Simulation summary

Task: estimate the HSE result for Au_Si in Si (silicon) (charge +1, spin 1, about Cs symmetry, nucleus: Si with 4 Si at 2.34 to 2.36 Å, 3.88 Å from the atom with the most spin, mean of 2 alike) (remark: the ground state is unsure; the isotropic part lacks core polarization).
Answer: principal ²⁹Si hyperfine value (smallest in size) -2.44 MHz, principal ²⁹Si hyperfine value (middle in size) -2.77 MHz and principal ²⁹Si hyperfine value (largest in size) -8.89 MHz

Q: What does HSE give for the (Mg_Si + V_Si) complex in 4H-silicon carbide (4H polytype, charge +1, spin 3/2, on the quasi-cubic site of Si and the quasi-cubic site of Si, about C1 symmetry, nucleus: Si with 4 C at 1.86 to 1.88 Å, 1.86 Å from the atom with the most spin) (remark: a state with opposed spins is lower; the ground state is unsure; the isotropic part lacks core polarization)?
A: The principal ²⁹Si hyperfine value (smallest in size) is 9.43 MHz, the principal ²⁹Si hyperfine value (middle in size) is 10.3 MHz and the principal ²⁹Si hyperfine value (largest in size) is 11.3 MHz.

Q: What does HSE give for the (C_Si + H_i) complex in quartz (silicon dioxide) [P3221] (charge 0, spin 1/2, about C1 symmetry, nucleus: Si with 4 O at 1.60 to 1.61 Å, 2.93 Å from the atom with the most spin) (remark: this charge is never the stable one; the isotropic part lacks core polarization)?
A: The principal ²⁹Si hyperfine value (smallest in size) is -11.9 MHz, the principal ²⁹Si hyperfine value (middle in size) is -12.2 MHz and the principal ²⁹Si hyperfine value (largest in size) is -18.9 MHz.

Q: What does HSE give for the (H_i + O_i) complex in beta-silicon nitride (charge 0, spin 1/2, about C1 symmetry, nucleus: Si with 4 N at 1.72 to 1.76 Å, 2.82 Å from the atom with the most spin) (remark: this charge is never the stable one; the isotropic part lacks core polarization)?
A: The principal ²⁹Si hyperfine value (smallest in size) is 6.05 MHz, the principal ²⁹Si hyperfine value (middle in size) is 8.52 MHz and the principal ²⁹Si hyperfine value (largest in size) is 8.69 MHz.

Task: estimate the HSE result for Cu_Si in Si2N2O (disilicon dinitride oxide) [Cmc21] (charge -2, spin 1/2, about C1 symmetry, nucleus: Si with 1 O at 1.57 Å and 3 N at 1.74 to 1.75 Å, 3.02 Å from the atom with the most spin) (remark: the isotropic part lacks core polarization).
Answer: principal ²⁹Si hyperfine value (smallest in size) -7.40 MHz, principal ²⁹Si hyperfine value (middle in size) -7.99 MHz and principal ²⁹Si hyperfine value (largest in size) -11.6 MHz